Relaxed structures from a DFT study of Hf(NMe2)4 adsorbed on fluorinated rutile SnO2(110), with 4.7 terminal F and 4.7 bridging F per nm²

They can include metastable forms and reference structures, such as a clean host or a free molecule. Learned potentials proposed many of the starting structures, and made any amorphous part.

A slab (C8F24H24HfN4O84Sn48), relaxed in r2SCAN+rVV10 with the first 78 atoms held:
193
Lattice="11.7086 0 0 4.0184 10.9974 0 0 0 38" pbc="T T F"
F 2.622 1.834 5.001
F 5.241 3.667 5.001
F 7.865 5.499 5.001
F 10.487 7.33 5.001
F 13.108 9.16 5.001
F 4.019 10.996 5
F 7.162 0.92 5.77
F 9.783 2.751 5.77
F 12.404 4.586 5.769
F 3.317 6.419 5.77
F 5.939 8.251 5.77
F 8.559 10.085 5.769
Sn 11.705 0.003 6.897
Sn 2.618 1.837 6.897
Sn 5.239 3.67 6.898
Sn 7.86 5.502 6.898
Sn 10.481 7.336 6.897
Sn 13.102 9.168 6.897
O 9.626 0.186 7.003
O 4.697 1.655 7.011
O 12.247 2.019 7.004
O 7.318 3.487 7.01
O 3.159 3.853 7.006
O 9.939 5.321 7.011
O 5.781 5.686 7.006
O 12.559 7.154 7.012
O 8.402 7.519 7.005
O 3.473 8.987 7.01
O 11.023 9.352 7.005
O 6.094 10.82 7.011
Sn 5.851 0.004 7.1
Sn 8.472 1.837 7.101
Sn 11.093 3.67 7.098
Sn 13.714 5.503 7.1
Sn 4.627 7.336 7.1
Sn 7.248 9.169 7.099
O 7.161 0.921 8.353
O 9.782 2.755 8.352
O 12.402 4.587 8.352
O 3.316 6.42 8.352
O 5.937 8.254 8.352
O 8.558 10.087 8.352
O 11.704 0.006 8.982
O 2.617 1.838 8.983
O 5.239 3.671 8.984
O 7.86 5.503 8.984
O 10.481 7.336 8.983
O 13.102 9.17 8.983
Sn 1.308 0.92 10.277
Sn 3.929 2.753 10.277
Sn 6.55 4.586 10.278
Sn 9.171 6.419 10.278
Sn 11.792 8.252 10.277
Sn 14.413 10.085 10.277
O 9.217 0.771 10.363
Sn 7.162 0.921 10.416
O 5.106 1.071 10.364
O 11.839 2.604 10.364
Sn 9.783 2.753 10.415
O 7.727 2.903 10.363
O 2.751 4.437 10.364
Sn 12.404 4.586 10.414
O 10.348 4.736 10.364
O 5.373 6.27 10.362
Sn 3.317 6.42 10.415
O 12.969 6.569 10.362
O 7.994 8.103 10.363
Sn 5.938 8.252 10.415
O 3.882 8.402 10.363
O 10.614 9.936 10.362
Sn 8.559 10.085 10.415
O 6.503 10.235 10.362
O 11.706 0.004 11.594
O 2.618 1.837 11.595
O 5.239 3.671 11.595
O 7.86 5.504 11.595
O 10.482 7.336 11.595
O 13.102 9.169 11.594
O 7.154 0.912 12.454
O 9.796 2.761 12.456
O 12.415 4.594 12.472
O 3.316 6.42 12.477
O 5.935 8.251 12.476
O 8.545 10.075 12.469
Sn 11.707 0.005 13.624
Sn 2.619 1.839 13.632
Sn 5.237 3.669 13.63
Sn 7.86 5.503 13.627
Sn 10.481 7.336 13.631
Sn 13.101 9.166 13.626
O 9.647 0.155 13.724
O 4.674 1.685 13.723
Sn 8.474 1.839 13.72
O 12.272 1.99 13.732
O 7.296 3.517 13.717
O 3.184 3.82 13.742
O 9.918 5.353 13.731
O 5.804 5.648 13.748
O 12.535 7.187 13.738
O 8.426 7.484 13.742
O 3.446 9.023 13.745
O 11.044 9.32 13.728
O 6.072 10.855 13.743
Sn 11.107 3.68 13.765
Sn 13.717 5.506 13.798
Sn 4.624 7.335 13.791
Sn 7.242 9.164 13.795
Sn 9.855 10.993 13.752
O 7.162 0.933 15.056
O 9.774 2.75 15.067
O 12.394 4.582 15.13
O 3.311 6.421 15.125
O 5.934 8.253 15.12
O 8.572 10.092 15.118
O 11.694 0.031 15.724
O 2.629 1.845 15.741
O 5.253 3.637 15.74
O 7.878 5.474 15.726
O 10.486 7.336 15.738
O 13.082 9.178 15.732
Sn 14.419 10.076 16.939
Sn 1.318 0.916 16.961
Sn 3.928 2.759 16.996
Sn 6.538 4.6 16.956
Sn 9.169 6.419 16.963
Sn 11.794 8.247 16.981
Sn 7.155 0.927 17.07
Sn 9.79 2.744 17.091
O 5.386 6.24 17.135
O 8.017 8.069 17.131
O 3.859 8.438 17.134
O 6.488 10.266 17.145
O 9.222 0.741 17.161
O 5.109 1.106 17.198
O 11.835 2.557 17.18
O 7.718 2.932 17.201
O 2.771 4.405 17.17
Sn 12.405 4.582 17.211
O 10.303 4.737 17.206
Sn 3.313 6.424 17.204
O 12.937 6.593 17.167
Sn 5.937 8.251 17.196
O 10.665 9.934 17.195
Sn 8.56 10.075 17.191
F 11.694 0.013 18.329
F 7.843 5.512 18.324
F 10.473 7.34 18.349
F 2.614 1.828 18.356
F 5.273 3.661 18.366
F 13.112 9.193 18.362
F 12.335 4.502 19.149
F 3.301 6.455 19.131
F 5.936 8.257 19.125
F 8.617 10.068 19.125
F 7.257 1.123 19.171
F 9.659 2.54 19.182
H 5.228 0.878 20.245
H 9.32 5.916 20.254
H 14.517 9.769 20.348
H 10.301 4.476 20.473
H 7.078 5.971 20.59
H 12.228 9.723 20.62
H 11.447 0.216 20.652
Hf 8.138 2.272 20.658
C 9.471 5.042 20.895
N 8.242 4.257 20.994
H 10.987 2.354 21.129
C 14.696 10.57 21.062
N 9.404 0.288 21.236
C 5.135 1.354 21.216
H 4.319 2.087 21.172
H 6.173 4.61 21.249
C 7.121 5.142 21.304
C 12.364 10.299 21.533
N 6.375 1.996 21.623
H 11.425 10.798 21.767
H 4.84 0.577 21.937
H 9.77 5.422 21.884
H 15.026 10.118 22.004
N 9.462 1.385 22.249
C 10.748 2.112 22.165
H 7.227 5.577 22.308
H 12.655 9.623 22.344
H 11.564 1.526 22.595
H 10.627 3.04 22.72
C 6.225 2.579 22.947
H 5.391 3.292 22.978
H 7.127 3.119 23.253
C 9.2 0.978 23.635
H 8.205 0.554 23.724
H 6.014 1.802 23.698
H 9.952 0.26 23.977
H 9.255 1.873 24.252

A slab (C8F24H24HfN4O84Sn48), relaxed in r2SCAN+rVV10 with the first 78 atoms held:
193
Lattice="11.7086 0 0 4.0184 10.9974 0 0 0 38" pbc="T T F"
F 2.622 1.834 5.001
F 5.241 3.667 5.001
F 7.865 5.499 5.001
F 10.487 7.33 5.001
F 13.108 9.16 5.001
F 4.019 10.996 5
F 7.162 0.92 5.77
F 9.783 2.751 5.77
F 12.404 4.586 5.769
F 3.317 6.419 5.77
F 5.939 8.251 5.77
F 8.559 10.085 5.769
Sn 11.705 0.003 6.897
Sn 2.618 1.837 6.897
Sn 5.239 3.67 6.898
Sn 7.86 5.502 6.898
Sn 10.481 7.336 6.897
Sn 13.102 9.168 6.897
O 9.626 0.186 7.003
O 4.697 1.655 7.011
O 12.247 2.019 7.004
O 7.318 3.487 7.01
O 3.159 3.853 7.006
O 9.939 5.321 7.011
O 5.781 5.686 7.006
O 12.559 7.154 7.012
O 8.402 7.519 7.005
O 3.473 8.987 7.01
O 11.023 9.352 7.005
O 6.094 10.82 7.011
Sn 5.851 0.004 7.1
Sn 8.472 1.837 7.101
Sn 11.093 3.67 7.098
Sn 13.714 5.503 7.1
Sn 4.627 7.336 7.1
Sn 7.248 9.169 7.099
O 7.161 0.921 8.353
O 9.782 2.755 8.352
O 12.402 4.587 8.352
O 3.316 6.42 8.352
O 5.937 8.254 8.352
O 8.558 10.087 8.352
O 11.704 0.006 8.982
O 2.617 1.838 8.983
O 5.239 3.671 8.984
O 7.86 5.503 8.984
O 10.481 7.336 8.983
O 13.102 9.17 8.983
Sn 1.308 0.92 10.277
Sn 3.929 2.753 10.277
Sn 6.55 4.586 10.278
Sn 9.171 6.419 10.278
Sn 11.792 8.252 10.277
Sn 14.413 10.085 10.277
O 9.217 0.771 10.363
Sn 7.162 0.921 10.416
O 5.106 1.071 10.364
O 11.839 2.604 10.364
Sn 9.783 2.753 10.415
O 7.727 2.903 10.363
O 2.751 4.437 10.364
Sn 12.404 4.586 10.414
O 10.348 4.736 10.364
O 5.373 6.27 10.362
Sn 3.317 6.42 10.415
O 12.969 6.569 10.362
O 7.994 8.103 10.363
Sn 5.938 8.252 10.415
O 3.882 8.402 10.363
O 10.614 9.936 10.362
Sn 8.559 10.085 10.415
O 6.503 10.235 10.362
O 11.706 0.004 11.594
O 2.618 1.837 11.595
O 5.239 3.671 11.595
O 7.86 5.504 11.595
O 10.482 7.336 11.595
O 13.102 9.169 11.594
O 7.176 0.931 12.468
O 9.785 2.757 12.476
O 12.403 4.588 12.477
O 3.302 6.412 12.471
O 5.924 8.244 12.454
O 8.568 10.092 12.452
Sn 11.704 0.005 13.628
Sn 2.618 1.84 13.629
Sn 5.238 3.671 13.633
Sn 7.859 5.502 13.629
Sn 10.482 7.337 13.628
Sn 13.102 9.169 13.631
Sn 5.864 0.014 13.749
O 9.649 0.153 13.739
O 4.676 1.687 13.727
O 12.273 1.985 13.745
O 7.294 3.521 13.741
O 3.184 3.82 13.743
O 9.913 5.358 13.749
O 5.801 5.653 13.729
O 12.536 7.189 13.744
O 8.423 7.489 13.72
O 3.449 9.018 13.731
Sn 7.246 9.168 13.716
O 11.046 9.322 13.727
O 6.073 10.851 13.72
Sn 8.479 1.843 13.792
Sn 11.095 3.672 13.791
Sn 13.71 5.501 13.799
Sn 4.61 7.325 13.761
O 7.15 0.912 15.114
O 9.783 2.753 15.121
O 12.404 4.589 15.124
O 3.324 6.429 15.129
O 5.945 8.256 15.057
O 8.554 10.081 15.054
O 2.64 1.817 15.734
O 5.239 3.668 15.743
O 7.837 5.525 15.732
O 10.466 7.366 15.735
O 13.097 9.173 15.741
O 4.026 10.982 15.73
Sn 1.3 0.935 16.957
Sn 3.923 2.762 16.982
Sn 6.551 4.583 16.98
Sn 9.177 6.406 16.953
Sn 11.793 8.249 16.977
Sn 14.41 10.091 16.973
O 9.23 0.737 17.147
O 11.862 2.577 17.133
O 7.702 2.933 17.148
O 10.325 4.766 17.134
Sn 5.937 8.25 17.075
Sn 8.551 10.089 17.069
Sn 7.162 0.927 17.179
O 5.064 1.078 17.193
Sn 9.786 2.753 17.199
O 2.776 4.413 17.158
Sn 12.403 4.588 17.203
O 5.415 6.264 17.187
Sn 3.314 6.422 17.212
O 12.949 6.606 17.157
O 8.011 8.084 17.178
O 3.891 8.45 17.19
O 10.6 9.896 17.214
O 6.482 10.255 17.166
F 0.008 0.017 18.338
F 7.866 5.521 18.35
F 2.62 1.812 18.354
F 5.242 3.667 18.357
F 10.455 7.334 18.357
F 13.094 9.177 18.357
F 7.107 0.9 19.126
F 9.784 2.731 19.125
F 12.4 4.589 19.128
F 3.38 6.478 19.142
F 6.123 8.336 19.168
F 8.354 10.011 19.173
H 10.457 10.004 20.013
H 10.857 8.356 20.49
H 5.553 0.72 20.577
H 8.015 6.673 20.626
H 15.402 10.616 20.584
H 1.015 1.549 20.744
Hf 7.129 9.267 20.719
H 6.501 5.837 20.944
H 4.339 9.007 20.917
C 10.582 9.342 20.859
C 4.365 10.053 21.238
N 5.721 10.604 21.18
H 2.692 1.46 21.259
C 1.702 1.035 21.425
C 7.267 6.473 21.407
H 11.384 9.718 21.501
C 5.361 0.668 21.644
N 9.329 9.152 21.623
H 4.735 1.511 21.929
N 6.696 7.707 21.922
N 8.637 10.447 22.015
H 6.309 0.736 22.186
H 7.774 5.891 22.189
H 10.062 7.362 22.326
H 3.968 10.101 22.262
H 1.38 1.269 22.451
H 4.896 6.849 22.613
C 9.639 8.267 22.758
C 5.73 7.47 22.968
H 8.74 7.993 23.298
H 5.318 8.412 23.33
H 10.385 8.712 23.423
C 8.242 10.522 23.429
H 3.602 0.413 23.519
H 7.639 9.663 23.71
H 6.188 6.945 23.821
H 9.106 10.619 24.094

A slab (C8F24H24HfN4O84Sn48), relaxed in r2SCAN+rVV10 with the first 78 atoms held:
193
Lattice="11.7086 0 0 4.0184 10.9974 0 0 0 38" pbc="T T F"
F 2.622 1.834 5.001
F 5.241 3.667 5.001
F 7.865 5.499 5.001
F 10.487 7.33 5.001
F 13.108 9.16 5.001
F 4.019 10.996 5
F 7.162 0.92 5.77
F 9.783 2.751 5.77
F 12.404 4.586 5.769
F 3.317 6.419 5.77
F 5.939 8.251 5.77
F 8.559 10.085 5.769
Sn 11.705 0.003 6.897
Sn 2.618 1.837 6.897
Sn 5.239 3.67 6.898
Sn 7.86 5.502 6.898
Sn 10.481 7.336 6.897
Sn 13.102 9.168 6.897
O 9.626 0.186 7.003
O 4.697 1.655 7.011
O 12.247 2.019 7.004
O 7.318 3.487 7.01
O 3.159 3.853 7.006
O 9.939 5.321 7.011
O 5.781 5.686 7.006
O 12.559 7.154 7.012
O 8.402 7.519 7.005
O 3.473 8.987 7.01
O 11.023 9.352 7.005
O 6.094 10.82 7.011
Sn 5.851 0.004 7.1
Sn 8.472 1.837 7.101
Sn 11.093 3.67 7.098
Sn 13.714 5.503 7.1
Sn 4.627 7.336 7.1
Sn 7.248 9.169 7.099
O 7.161 0.921 8.353
O 9.782 2.755 8.352
O 12.402 4.587 8.352
O 3.316 6.42 8.352
O 5.937 8.254 8.352
O 8.558 10.087 8.352
O 11.704 0.006 8.982
O 2.617 1.838 8.983
O 5.239 3.671 8.984
O 7.86 5.503 8.984
O 10.481 7.336 8.983
O 13.102 9.17 8.983
Sn 1.308 0.92 10.277
Sn 3.929 2.753 10.277
Sn 6.55 4.586 10.278
Sn 9.171 6.419 10.278
Sn 11.792 8.252 10.277
Sn 14.413 10.085 10.277
O 9.217 0.771 10.363
Sn 7.162 0.921 10.416
O 5.106 1.071 10.364
O 11.839 2.604 10.364
Sn 9.783 2.753 10.415
O 7.727 2.903 10.363
O 2.751 4.437 10.364
Sn 12.404 4.586 10.414
O 10.348 4.736 10.364
O 5.373 6.27 10.362
Sn 3.317 6.42 10.415
O 12.969 6.569 10.362
O 7.994 8.103 10.363
Sn 5.938 8.252 10.415
O 3.882 8.402 10.363
O 10.614 9.936 10.362
Sn 8.559 10.085 10.415
O 6.503 10.235 10.362
O 11.706 0.004 11.594
O 2.618 1.837 11.595
O 5.239 3.671 11.595
O 7.86 5.504 11.595
O 10.482 7.336 11.595
O 13.102 9.169 11.594
O 7.152 0.917 12.457
O 9.791 2.761 12.457
O 12.413 4.595 12.47
O 3.316 6.421 12.475
O 5.936 8.253 12.474
O 8.547 10.079 12.47
Sn 11.705 0.005 13.625
Sn 2.617 1.838 13.628
Sn 5.237 3.672 13.627
Sn 7.86 5.505 13.628
Sn 10.481 7.337 13.632
Sn 13.1 9.169 13.627
O 9.647 0.157 13.715
O 4.673 1.687 13.726
Sn 8.472 1.839 13.73
O 12.27 1.99 13.724
O 7.296 3.52 13.718
O 3.182 3.819 13.732
O 9.918 5.355 13.725
O 5.806 5.652 13.737
O 12.536 7.188 13.738
O 8.426 7.487 13.736
O 3.446 9.022 13.739
O 11.043 9.319 13.721
O 6.07 10.855 13.734
Sn 11.104 3.679 13.762
Sn 13.717 5.505 13.793
Sn 4.626 7.337 13.787
Sn 7.244 9.168 13.793
Sn 9.858 10.995 13.76
O 7.17 0.92 15.065
O 9.775 2.754 15.067
O 12.395 4.578 15.12
O 3.316 6.417 15.115
O 5.937 8.255 15.114
O 8.568 10.095 15.117
O 11.691 0.027 15.719
O 2.616 1.841 15.73
O 5.247 3.654 15.722
O 7.878 5.486 15.727
O 10.48 7.34 15.735
O 13.078 9.19 15.727
Sn 14.417 10.076 16.947
Sn 1.307 0.92 16.961
Sn 3.925 2.759 16.964
Sn 6.543 4.598 16.951
Sn 9.165 6.43 16.971
Sn 11.794 8.247 16.976
Sn 7.168 0.913 17.092
Sn 9.773 2.767 17.096
O 2.762 4.402 17.138
O 5.398 6.244 17.122
O 12.943 6.596 17.149
O 8.016 8.08 17.147
O 3.853 8.43 17.115
O 6.487 10.274 17.128
O 9.244 0.759 17.162
O 5.119 1.119 17.183
O 11.822 2.559 17.19
O 7.698 2.918 17.153
Sn 12.402 4.587 17.197
O 10.307 4.753 17.163
Sn 3.318 6.417 17.192
Sn 5.932 8.259 17.19
O 10.652 9.924 17.17
Sn 8.555 10.09 17.193
F 2.616 1.837 18.333
F 5.235 3.692 18.316
F 7.864 5.487 18.329
F 10.478 7.337 18.341
F 13.101 9.189 18.333
F 4.024 10.971 18.307
F 12.328 4.525 19.13
F 3.332 6.403 19.115
F 5.914 8.281 19.113
F 8.612 10.151 19.125
F 7.388 0.91 19.161
F 9.541 2.787 19.166
H 11.683 2.132 20.44
H 15.113 9.662 20.439
H 0.682 0.504 20.537
H 5.997 5.085 20.463
H 5.303 1.623 20.556
H 4.641 3.272 20.626
Hf 8.494 1.803 20.741
H 10.225 10.609 20.734
N 10.307 0.575 20.793
N 6.732 3.15 20.797
C 11.618 1.166 20.944
H 10.7 4.039 20.851
H 7.732 4.99 20.854
H 13.389 9.699 20.888
C 5.412 2.602 21.022
C 6.753 4.562 21.065
C 14.36 10.16 21.066
C 10.611 10.488 21.743
C 10.319 4.107 21.868
H 10.955 9.45 21.86
N 7.669 0.416 22.037
H 11.871 1.319 22.006
H 9.967 5.134 22.041
H 5.205 2.492 22.1
N 9.256 3.156 22.123
H 6.495 4.782 22.117
H 14.656 9.949 22.109
H 9.778 10.629 22.447
H 11.158 3.937 22.559
C 8.263 0.123 23.321
C 8.635 3.399 23.402
H 12.598 10.069 23.369
H 9.136 0.749 23.507
H 8.302 4.445 23.476
H 7.77 2.753 23.55
H 7.539 0.276 24.135
H 9.346 3.232 24.223

A slab (C8F24H24HfN4O84Sn48), relaxed in r2SCAN+rVV10 with the first 78 atoms held:
193
Lattice="11.7086 0 0 4.0184 10.9974 0 0 0 38" pbc="T T F"
F 2.622 1.834 5.001
F 5.241 3.667 5.001
F 7.865 5.499 5.001
F 10.487 7.33 5.001
F 13.108 9.16 5.001
F 4.019 10.996 5
F 7.162 0.92 5.77
F 9.783 2.751 5.77
F 12.404 4.586 5.769
F 3.317 6.419 5.77
F 5.939 8.251 5.77
F 8.559 10.085 5.769
Sn 11.705 0.003 6.897
Sn 2.618 1.837 6.897
Sn 5.239 3.67 6.898
Sn 7.86 5.502 6.898
Sn 10.481 7.336 6.897
Sn 13.102 9.168 6.897
O 9.626 0.186 7.003
O 4.697 1.655 7.011
O 12.247 2.019 7.004
O 7.318 3.487 7.01
O 3.159 3.853 7.006
O 9.939 5.321 7.011
O 5.781 5.686 7.006
O 12.559 7.154 7.012
O 8.402 7.519 7.005
O 3.473 8.987 7.01
O 11.023 9.352 7.005
O 6.094 10.82 7.011
Sn 5.851 0.004 7.1
Sn 8.472 1.837 7.101
Sn 11.093 3.67 7.098
Sn 13.714 5.503 7.1
Sn 4.627 7.336 7.1
Sn 7.248 9.169 7.099
O 7.161 0.921 8.353
O 9.782 2.755 8.352
O 12.402 4.587 8.352
O 3.316 6.42 8.352
O 5.937 8.254 8.352
O 8.558 10.087 8.352
O 11.704 0.006 8.982
O 2.617 1.838 8.983
O 5.239 3.671 8.984
O 7.86 5.503 8.984
O 10.481 7.336 8.983
O 13.102 9.17 8.983
Sn 1.308 0.92 10.277
Sn 3.929 2.753 10.277
Sn 6.55 4.586 10.278
Sn 9.171 6.419 10.278
Sn 11.792 8.252 10.277
Sn 14.413 10.085 10.277
O 9.217 0.771 10.363
Sn 7.162 0.921 10.416
O 5.106 1.071 10.364
O 11.839 2.604 10.364
Sn 9.783 2.753 10.415
O 7.727 2.903 10.363
O 2.751 4.437 10.364
Sn 12.404 4.586 10.414
O 10.348 4.736 10.364
O 5.373 6.27 10.362
Sn 3.317 6.42 10.415
O 12.969 6.569 10.362
O 7.994 8.103 10.363
Sn 5.938 8.252 10.415
O 3.882 8.402 10.363
O 10.614 9.936 10.362
Sn 8.559 10.085 10.415
O 6.503 10.235 10.362
O 11.706 0.004 11.594
O 2.618 1.837 11.595
O 5.239 3.671 11.595
O 7.86 5.504 11.595
O 10.482 7.336 11.595
O 13.102 9.169 11.594
O 7.171 0.928 12.456
O 9.794 2.761 12.47
O 12.404 4.587 12.475
O 3.317 6.419 12.475
O 5.927 8.245 12.47
O 8.55 10.078 12.455
Sn 11.706 0.005 13.632
Sn 2.616 1.837 13.627
Sn 5.239 3.672 13.626
Sn 7.86 5.503 13.629
Sn 10.482 7.335 13.627
Sn 13.105 9.17 13.627
Sn 5.851 0.004 13.727
O 9.651 0.156 13.723
O 4.675 1.686 13.717
O 12.27 1.986 13.737
O 7.297 3.521 13.724
O 3.184 3.816 13.739
O 9.915 5.354 13.732
O 5.806 5.653 13.733
O 12.537 7.19 13.737
O 8.424 7.486 13.725
O 3.451 9.021 13.736
O 11.046 9.321 13.717
O 6.07 10.85 13.722
Sn 8.485 1.846 13.76
Sn 11.097 3.674 13.794
Sn 13.715 5.503 13.787
Sn 4.625 7.333 13.795
Sn 7.236 9.161 13.761
O 7.16 0.915 15.059
O 9.772 2.749 15.12
O 12.401 4.589 15.116
O 3.319 6.419 15.115
O 5.949 8.259 15.12
O 8.559 10.094 15.061
O 11.707 0.004 15.738
O 2.625 1.813 15.727
O 5.253 3.657 15.72
O 7.861 5.503 15.731
O 10.47 7.348 15.72
O 13.096 9.192 15.727
Sn 3.92 2.763 16.945
Sn 11.801 8.244 16.948
Sn 1.302 0.928 16.977
Sn 6.548 4.589 16.963
Sn 9.174 6.418 16.963
Sn 14.419 10.078 16.974
Sn 7.167 0.909 17.084
O 5.102 1.104 17.137
O 2.766 4.403 17.116
O 10.317 4.761 17.137
O 5.405 6.245 17.134
O 12.955 6.604 17.121
O 3.867 8.433 17.15
O 10.62 9.903 17.132
Sn 8.555 10.098 17.088
O 9.217 0.729 17.164
O 11.854 2.573 17.15
Sn 9.781 2.754 17.199
O 7.677 2.904 17.187
Sn 12.401 4.593 17.192
Sn 3.321 6.414 17.192
O 8.044 8.102 17.185
Sn 5.941 8.252 17.2
O 6.505 10.278 17.172
F 11.704 0.005 18.345
F 2.641 1.828 18.339
F 5.21 3.684 18.309
F 7.861 5.503 18.334
F 10.506 7.329 18.312
F 13.081 9.181 18.338
F 7.083 0.67 19.135
F 9.703 2.704 19.13
F 12.389 4.612 19.115
F 3.335 6.391 19.114
F 6.015 8.297 19.13
F 8.659 10.326 19.142
H 7.28 2.806 20.419
H 6.032 4.082 20.458
H 9.763 6.933 20.515
H 8.507 8.199 20.478
H 8.973 0.162 20.593
H 3.822 3.576 20.572
H 11.973 7.453 20.592
H 6.769 10.898 20.588
Hf 5.865 0.006 20.758
N 5.325 2.146 20.853
C 6.367 3.143 20.913
N 10.464 8.883 20.863
C 9.43 7.876 20.961
H 3.25 1.999 21.149
H 12.545 9.048 21.113
C 4.058 2.721 21.224
C 11.743 8.323 21.224
C 8.833 0.56 21.596
H 9.184 1.601 21.584
H 6.542 9.457 21.571
C 6.905 10.493 21.59
N 7.445 0.499 22.002
H 6.619 3.393 21.959
H 9.201 7.646 22.016
N 8.295 10.538 21.994
H 9.472 0.003 22.296
H 2.255 0.058 22.291
H 4.076 3.123 22.251
H 11.746 7.953 22.263
C 7.256 1.039 23.325
C 8.477 10.005 23.322
H 7.702 2.042 23.395
H 8.017 9.009 23.402
H 6.197 1.124 23.572
H 9.535 9.908 23.569
H 7.748 0.417 24.086
H 7.994 10.642 24.078

A slab (C8F24H24HfN4O84Sn48), relaxed in r2SCAN+rVV10 with the first 78 atoms held:
193
Lattice="11.7086 0 0 4.0184 10.9974 0 0 0 38" pbc="T T F"
F 2.622 1.834 5.001
F 5.241 3.667 5.001
F 7.865 5.499 5.001
F 10.487 7.33 5.001
F 13.108 9.16 5.001
F 4.019 10.996 5
F 7.162 0.92 5.77
F 9.783 2.751 5.77
F 12.404 4.586 5.769
F 3.317 6.419 5.77
F 5.939 8.251 5.77
F 8.559 10.085 5.769
Sn 11.705 0.003 6.897
Sn 2.618 1.837 6.897
Sn 5.239 3.67 6.898
Sn 7.86 5.502 6.898
Sn 10.481 7.336 6.897
Sn 13.102 9.168 6.897
O 9.626 0.186 7.003
O 4.697 1.655 7.011
O 12.247 2.019 7.004
O 7.318 3.487 7.01
O 3.159 3.853 7.006
O 9.939 5.321 7.011
O 5.781 5.686 7.006
O 12.559 7.154 7.012
O 8.402 7.519 7.005
O 3.473 8.987 7.01
O 11.023 9.352 7.005
O 6.094 10.82 7.011
Sn 5.851 0.004 7.1
Sn 8.472 1.837 7.101
Sn 11.093 3.67 7.098
Sn 13.714 5.503 7.1
Sn 4.627 7.336 7.1
Sn 7.248 9.169 7.099
O 7.161 0.921 8.353
O 9.782 2.755 8.352
O 12.402 4.587 8.352
O 3.316 6.42 8.352
O 5.937 8.254 8.352
O 8.558 10.087 8.352
O 11.704 0.006 8.982
O 2.617 1.838 8.983
O 5.239 3.671 8.984
O 7.86 5.503 8.984
O 10.481 7.336 8.983
O 13.102 9.17 8.983
Sn 1.308 0.92 10.277
Sn 3.929 2.753 10.277
Sn 6.55 4.586 10.278
Sn 9.171 6.419 10.278
Sn 11.792 8.252 10.277
Sn 14.413 10.085 10.277
O 9.217 0.771 10.363
Sn 7.162 0.921 10.416
O 5.106 1.071 10.364
O 11.839 2.604 10.364
Sn 9.783 2.753 10.415
O 7.727 2.903 10.363
O 2.751 4.437 10.364
Sn 12.404 4.586 10.414
O 10.348 4.736 10.364
O 5.373 6.27 10.362
Sn 3.317 6.42 10.415
O 12.969 6.569 10.362
O 7.994 8.103 10.363
Sn 5.938 8.252 10.415
O 3.882 8.402 10.363
O 10.614 9.936 10.362
Sn 8.559 10.085 10.415
O 6.503 10.235 10.362
O 11.706 0.004 11.594
O 2.618 1.837 11.595
O 5.239 3.671 11.595
O 7.86 5.504 11.595
O 10.482 7.336 11.595
O 13.102 9.169 11.594
O 7.176 0.931 12.468
O 9.786 2.756 12.476
O 12.404 4.587 12.477
O 3.303 6.41 12.471
O 5.925 8.243 12.454
O 8.567 10.092 12.452
Sn 11.704 0.004 13.628
Sn 2.618 1.839 13.628
Sn 5.239 3.67 13.632
Sn 7.86 5.503 13.629
Sn 10.483 7.336 13.629
Sn 13.102 9.169 13.633
Sn 5.864 0.014 13.749
O 9.649 0.153 13.74
O 4.676 1.687 13.728
O 12.273 1.984 13.748
O 7.294 3.522 13.74
O 3.184 3.818 13.743
O 9.915 5.358 13.746
O 5.802 5.653 13.731
O 12.537 7.189 13.743
O 8.424 7.489 13.72
O 3.448 9.017 13.729
Sn 7.246 9.168 13.716
O 11.046 9.322 13.726
O 6.073 10.85 13.72
Sn 8.479 1.843 13.792
Sn 11.095 3.672 13.791
Sn 13.71 5.5 13.8
Sn 4.611 7.325 13.76
O 7.149 0.914 15.114
O 9.782 2.755 15.121
O 12.406 4.587 15.124
O 3.327 6.425 15.129
O 5.942 8.26 15.057
O 8.553 10.083 15.054
O 2.639 1.815 15.736
O 5.239 3.664 15.742
O 7.844 5.523 15.73
O 10.468 7.367 15.735
O 13.098 9.173 15.743
O 4.027 10.976 15.733
Sn 1.296 0.933 16.954
Sn 3.925 2.757 16.979
Sn 6.553 4.584 16.972
Sn 9.18 6.41 16.957
Sn 11.796 8.247 16.982
Sn 14.41 10.09 16.979
O 9.236 0.741 17.148
O 11.858 2.575 17.136
O 7.697 2.929 17.144
O 10.329 4.77 17.131
Sn 5.933 8.255 17.074
Sn 8.558 10.078 17.069
Sn 7.167 0.922 17.178
O 5.062 1.072 17.216
Sn 9.782 2.759 17.199
O 2.778 4.407 17.159
Sn 12.404 4.587 17.203
O 5.419 6.265 17.19
Sn 3.317 6.418 17.211
O 12.954 6.603 17.156
O 8.002 8.078 17.167
O 3.888 8.445 17.185
O 10.607 9.896 17.195
O 6.49 10.26 17.177
F 0.014 0.006 18.35
F 7.875 5.511 18.338
F 2.608 1.814 18.36
F 5.244 3.662 18.358
F 10.457 7.349 18.355
F 13.099 9.176 18.357
F 7.129 0.882 19.124
F 9.759 2.77 19.125
F 12.401 4.588 19.128
F 3.39 6.463 19.142
F 6.071 8.402 19.168
F 8.413 9.911 19.172
H 5.14 0.865 20.02
H 3.748 1.814 20.533
H 10.454 10.416 20.534
H 7.312 5.316 20.568
H 5.211 10.766 20.64
H 9.599 5.86 20.726
Hf 7.302 9.004 20.718
C 4.581 1.205 20.881
H 6.049 6.501 20.907
H 3.878 9.671 20.973
C 7.033 6.143 21.225
N 8.041 7.205 21.171
H 10.128 7.449 21.256
C 9.37 6.682 21.414
C 4.757 10.145 21.426
H 5.227 1.815 21.518
N 3.975 0.09 21.642
C 10.361 10.239 21.6
N 5.699 9.157 21.93
H 10.931 9.349 21.858
N 8.966 9.973 21.996
H 6.756 0.093 22.146
H 6.936 5.751 22.247
H 4.415 10.831 22.214
H 2.578 1.399 22.393
H 9.469 6.287 22.437
H 4.247 7.788 22.619
C 3.282 0.676 22.8
C 5.129 8.339 22.973
H 5.859 7.611 23.331
H 6.736 10.921 23.34
C 8.925 9.558 23.406
H 3.977 1.203 23.459
H 9.538 8.662 23.473
H 7.914 9.293 23.704
H 4.808 8.952 23.83
H 9.333 10.323 24.073
